DFT results

SevenNet-0 (machine-learned potential) run on Hf6GaP2 (space group P-62m, no. 189) finished: G_VRH = 40.51 GPa, polycrystalline Young's modulus (Hill) = 110.7 GPa, elastic stiffness coefficient c11 = 188.8 GPa, elastic stiffness coefficient c12 = 120.3 GPa, elastic stiffness coefficient c13 = 113.8 GPa, elastic stiffness coefficient c33 = 172.3 GPa
DFT (PBEsol) run on Sr2VInAl2S8 (space group P-42m, no. 111) finished: aggregate compressional wave velocity VP = 4.344 km s⁻¹, transverse wave speed cT in a polycrystalline solid = 2.362 km s⁻¹, elastic-constant Debye temperature TD = 272.7 K
DFT (r2SCAN) run on (001)-oriented V3Zn2N surface (space group P4_132, no. 213), 4.9 Å thick film finished: electron work function = 4.12 eV
hybrid DFT (HSE06) run on CsCuZrSe3 (space group Cmcm, no. 63) finished: calculated width of the largest electronic gap close to EF = 1.034 eV, calculated highest occupied to lowest unoccupied eigenvalue gap = 1.034 eV
DFT (PBEsol) run on Ba3SrAg (space group Pm-3m, no. 221) finished: formation energy = -0.04 eV/atom
DFT (PBEsol) run on (0001)-oriented MgFe6Ge4 surface (space group R-3m, no. 166), 13.0 Å thick film finished: calculated VBM–CBM gap = 0.00 eV
DFT (r2SCAN) run on ordered Si0.5Sn0.5 (space group I2_13, no. 199) finished: a-axis length = 7.328 Å, crystal density = 4.956 g/cc, average nearest-neighbor distance = 2.569 Å, d_min (non-H atoms only) = 2.569 Å
HSEsol run on (010)-oriented CaH2PbO2Br2 surface (space group Cm, no. 8), 9.7 Å thick film finished: ionization energy = 6.38 eV
DFT (PBEsol) run on (110)-oriented ScHfIrCu surface (space group F-43m, no. 216), 9.1 Å thick film finished: N(E) within ~0.2 eV of EF = 0.700 states/eV per atom
DFT (r2SCAN) run on Cs2TiP2 (space group Ibam), V substituting for Ti, 1 in 6 finished: substitutional energy = 1.18 eV
DFT (r2SCAN) run on Mg2Ga (space group P-62c, no. 190), Sn substitutional on Mg (Sn(Mg)) (13-fold site), 2.78% Sn doping finished: N(E) within ~0.4 eV of EF = 0.324 states/eV per atom
DFT (PBEsol) run on L12 CrPt3 (space group Pm-3m), Nb substituting for Cr, 1 in 8 finished: N(E) within ~0.4 eV of EF = 1.004 states/eV per atom, degree of spin polarisation around EF = 59.81 %, largest atomic spin magnetic moment = 2.887 μ_B
DFT (PBEsol) run on PtAg3 (space group P-6m2), Mg substituting for Ag (next to 12 Ag), 8.33% Mg finished: N(E) within ~0.4 eV of EF = 0.390 states/eV per atom
PBEsol+DMFT run on MnCo4Ge6 (space group I-42m), Ga substituting for Ge (4-fold site), 1 in 18 finished: largest screened d-shell local moment in the paramagnetic phase = 3.974 μ_B, maximum equal-time d-shell moment = 4.058 μ_B
DFT (r2SCAN) run on FeAlSi (space group I4mm, no. 107) finished: N(E) within ~0.4 eV of EF = 0.150 states/eV per atom, degree of spin polarisation around EF = 97.50 %, largest atomic spin magnetic moment = 1.248 μ_B
r²SCAN+rVV10 run on SiBi4Te7 (space group P-3m1, no. 164), Sn substitutional on Bi (Sn(Bi)) (site 1 of 2), 1 out of 16 finished: a-axis length = 4.322 Å, c-axis length = 24.37 Å, ⟨d⟩ from the doped site to its 6 NNs = 3.130 Å, change in average atomic volume = -0.806 %
DFT (r2SCAN) run on (100)-oriented SrAg2Zn2 surface (space group P4/nmm, no. 129), 4.5 Å thick film finished: surface energy per unit area = 0.78 J m⁻²
DFT (r2SCAN) run on ZrTi6VN4 (space group Amm2, no. 38), neutral N vacancy (Vac(N)) (next to 5 Ti and 1 V), 24-atom supercell, referenced to the pure elements finished: energy of formation = 4.56 eV
r²SCAN+rVV10 run on PtPdCu6 (space group P4/mmm, no. 123), Mn substitutional on Pd (Mn(Pd)), 1 out of 4 (remark: doubtful: it includes the strain energy of another functional's geometry) finished: substitutional energy = 0.21 eV
TASK run on (010)-oriented LiSeAsS surface (space group Cm, no. 8), 7.9 Å thick film finished: ionization energy = 5.33 eV
MACE-MPA-0 (machine-learned potential) run on Sn3TeO4Br2 (space group Amm2, no. 38) (remark: doubtful: it relaxed to a cell whose proportions differ from the given one's by over 8%) finished: elastic-constant Debye temperature TD = 218.2 K
SCAN+rVV10 run on gallium monoxide (GaO) (space group Immm, no. 71), (010) slab, 6.0 Å thick film finished: conduction band minimum below the vacuum level = 3.20 eV
hybrid DFT (HSE06) run on MnNi5 (space group P-62m), (10-10) surface, 14.8 Å film finished: calculated VBM–CBM gap = 0.00 eV
DFT (PBEsol) run on (10-10)-oriented Cu2Si surface (space group P-62m, no. 189), 15.9 Å thick film finished: calculated VBM–CBM gap = 0.00 eV
hybrid DFT (HSE06) run on TaNb4VN6 (space group R3, no. 146), neutral vanadium-on-Ta antisite defect, calculated in a cell of 48 atoms finished: N(E) within ~0.4 eV of EF = 0.155 states/eV per atom
DFT (r2SCAN) run on Sn4SbP2 (space group R-3m), Al substituting for Sn (6-fold site), 1 in 16 finished: a-axis length = 4.080 Å, c-axis length = 36.30 Å, ⟨d⟩ from the doped site to its 6 NNs = 2.796 Å, change in average atomic volume = -1.586 %
hybrid DFT (HSE06) run on Ru3CoAl4 (space group P4/mmm, no. 123), Fe substitutional on Co (Fe(Co)), 1 out of 4 finished: substitutional energy = 1.42 eV
DFT (r2SCAN) run on ZrPdIn2 (space group Cmcm), (010) surface, 10.4 Å film finished: N(E) within ~0.2 eV of EF = 0.542 states/eV per atom
DFT (PBEsol) run on CaPt2Ga2 (space group I4/mmm, no. 139) finished: volume per atom = 18.7 Å3/atom
DFT (PBEsol) run on (10-10)-oriented Y4Zn3Al surface (space group R-3m, no. 166), 5.8 Å thick film finished: N(E) within ~0.2 eV of EF = 0.947 states/eV per atom
MACE-MPA-0 (machine-learned potential) run on Sr5Ga5Bi (space group P-6m2, no. 187), Pb substitutional on Bi (Pb(Bi)), 1 out of 4 finished: substitutional energy = 0.51 eV
hybrid DFT (HSE06) run on BeZnSn2As4 (space group I-4, no. 82) finished: a-axis length = 5.732 Å, c-axis length = 11.56 Å, crystal density = 5.345 g/cc, average nearest-neighbor distance = 2.390 Å, closest atom–atom distance = 2.283 Å